DFT results

| formula | case | method | remark | result |
|---|---|---|---|---|
| benzotriazole adsorbed on α-cristobalite SiO2(101) with 4.9 single silanols per nm² | molecularly adsorbed at 0.61 per nm² | r²SCAN+rVV10 | - | adsorbate charge state from Bader charge analysis (net charge, electron gain negative) 0.06 e; adsorption-induced change in vacuum level, ΔE$_{vac}$ -0.34 eV |
| Ta(HBr)(NH)Br$_{3}$ adsorbate on an ε-TaN(10-11) slab with N termination | - | rev-vdW-DF2 | - | sum of net atomic Bader charges over the adsorbate -1.02 e; change in work function due to adsorption of one adsorbate per 1.12 nm² -0.64 eV; highest harmonic vibrational frequency of the adsorbate 3254 cm⁻¹ |
| atomic N on mono-H-terminated Si(110) | adsorbate density 0.80 nm^-2 | r²SCAN+rVV10 | at best metastable, as a reacted form is lower in r2SCAN+rVV10; a bond of the surface opens | adsorbate charge state from Bader charge analysis (net charge, electron gain negative) -1.94 e; adsorption-induced change in vacuum level, ΔE$_{vac}$ 0.22 eV; absolute value of the Hirshfeld magnetic moment on the adsorbate 0.44 μB |
| IrCl adsorbed on Si-terminated IrSi(011) (axes b < a < c) | - | rev-vdW-DF2 | - | sum of net atomic Bader charges over the adsorbate -1.01 e; change in work function due to adsorption of one adsorbate per 1.57 nm² 0.27 eV; highest harmonic vibrational frequency of the adsorbate 333 cm⁻¹ |
| single Rh atom adsorbed on Rh(211) with 7.5 preadsorbed O atoms per nm² | A = 1.07 nm² | rev-vdW-DF2 | - | sum of net atomic Bader charges over the adsorbate 0.34 e; work function change upon adsorption, ΔΦ 0.06 eV; highest harmonic vibrational frequency of the adsorbate 236 cm⁻¹ |
| NEt3 adsorbed on 4H-SiC(0001), with one OH on each top Si atom | coverage 1.02 per nm², intact | r²SCAN+rVV10 | an idealized termination | adsorbate charge state from Bader charge analysis (net charge, electron gain negative) 0.06 e; adsorption-induced change in vacuum level, ΔE$_{vac}$ -0.52 eV |
| CHCHCHCHCH adsorbate on Ni-terminated δ-Ni$_{2}$Si(100) (lattice axes b < a < c) | - | rev-vdW-DF2 | - | sum of net atomic Bader charges over the adsorbate -0.64 e; change in work function due to adsorption of one adsorbate per 1.05 nm² -0.46 eV; highest harmonic vibrational frequency of the adsorbate 3029 cm⁻¹ |
| atomic F adsorbed on Mo(321) precovered with 23.4 B per nm² | 1.11 nm² cell | rev-vdW-DF2 | the surface itself rearranges; the layer rearranges into a lower form than its reference | sum of net atomic Bader charges over the adsorbate -0.83 e; work function change upon adsorption, ΔΦ 0.23 eV; highest harmonic vibrational frequency of the adsorbate 742 cm⁻¹ |